Crystal  Symmetry  System  Theory  Remark  Result
V<sub>2</sub>NbGa<sub>2</sub>  No. 127  -  HSE12s  -  density of states within about 0.4 eV of the Fermi level 0.428 states/eV per atom
ZrSSe  No. 10  neutral Zr monovacancy (V<sub>Zr</sub>) (next to 2 S and 4 Se), 24-atom cell, from the pure elements  DFT (LDA)  doubtful: it includes the strain energy of another functional's geometry  formation energy 7.1 eV
(001)-oriented RuNi<sub>5</sub> surface  No. 59  10.0 Å film  DFT (r2SCAN)  -  surface energy 2.6 J/m²
In<sub>4</sub>Al<sub>2</sub>PAs<sub>5</sub>  No. 156  neutral Al on the As site (Al<sub>As</sub>) (site 5 of 5), 36-atom cell  WC  -  computed gap between filled and empty levels 0.000 eV
(100)-oriented CaRuCoSi<sub>2</sub> surface  No. 119  6.0 Å film  WC  doubtful: it includes the strain energy of another functional's geometry  surface energy 2.1 J/m²
(001)-oriented ZrIr<sub>4</sub>Sn<sub>6</sub> surface  No. 121  9.6 Å film  DFT (r2SCAN)  -  mean distance to the nearest neighbour 2.646 Å; distance between the film's outermost nuclei 9.272 Å; shortest distance between two atoms 2.573 Å
Ti3Sn  Pm-3m  -  rVV10+SOC  -  density of states within about 0.4 eV of the Fermi level 1.537 states/eV per atom
Ge<sub>2</sub>Si<sub>9</sub>C  No. 8  -  hybrid DFT (HSE06)  -  computed widest gap near the Fermi level 0.951 eV; computed gap between filled and empty levels 0.951 eV
Pt3Ni3Ge4  Amm2  neutral Ge vacancy (next to 4 Ni and 4 Pt), 30-atom cell  DFT (r2SCAN)  -  density of states within about 0.4 eV of the Fermi level 0.427 states/eV per atom
(101)-oriented Ca<sub>5</sub>PdAg<sub>4</sub> surface  No. 123  7.1 Å film  optB88-vdW  -  work function 3.3 eV
MnFe<sub>14</sub>Ga  No. 65  neutral Fe monovacancy (V<sub>Fe</sub>) (site 6 of 6), 32-atom cell  mBEEF  -  density of states within about 0.4 eV of the Fermi level 0.853 states/eV per atom; spin polarisation near the Fermi level -55.16 %; net spin moment of the cell 77.51 μB; largest spin moment on one atom 3.486 μB
Cs2PtP2  Cmcm  neutral Cs vacancy (14-fold site), 30-atom cell  DFT (r2SCAN)  doubtful: the moment doesn't fit the electron count, so bands are partly filled on this k-mesh  net spin moment of the cell 0.500 μB; largest spin moment on one atom 0.082 μB
Ni4Au2Sn7  -  (001) film, about 8 Å thick (on the ordered crystal's own axes), with In for the outermost Sn  DFT (r2SCAN)  -  density of states within about 0.2 eV of the Fermi level 0.578 states/eV per atom
In<sub>8</sub>P<sub>7</sub>N  No. 156  -  DFT-PBEsol  -  formation energy -0.1 eV per atom
HfZrTiTe<sub>6</sub>  No. 8  -  r²SCAN+rVV10  -  density of states within about 0.2 eV of the Fermi level 0.300 states/eV per atom
HfZrCu<sub>2</sub>Sn<sub>4</sub>  No. 99  -  DFT-PBEsol  -  density of states within about 0.4 eV of the Fermi level 0.421 states/eV per atom